{"formula": "amorphous-phase InGaZnO₄", "case": "In atom (bonded to 5 O; 3.83 Å from the defect) at interstitial H (charge -1; as a hydroxyl; nearest metals Zn at 2.4 Å, Ga at 2.4 Å, Zn at 2.7 Å, In at 3.1 Å and In at 3.3 Å)", "xc": "r2SCAN", "remark": "such values missed their lab check, which had only other elements; a learned potential made the glass; metals trap two of the electrons, and in HSE06 such forms are almost never as stable as charge +1; includes a lasting rearrangement of the glass; the sign means little, as η is near 1", "QCC C_Q for In-115 [MHz]": 119, "asymmetry η_Q of the quadrupole coupling tensor": 0.97}